Simulation summary

triclinic Al₂Ga₂In₂Sb₅As (P1) by LDA → alloy formation enthalpy from the Cc parent compounds InGaAlAs₃ and InGaAlSb₃ 6.474 meV atom⁻¹